Computed values

vapor-phase SiHCl insertion into a bond of TaCl5 producing Ta(SiHCl2)Cl4 was studied in ωB97X-D3(BJ) (remark: an atom bridges the metal and another atom in the product), where its Ta Hirshfeld charge (product) equals 0.46 e and its Si Hirshfeld charge (product) equals 0.20 e.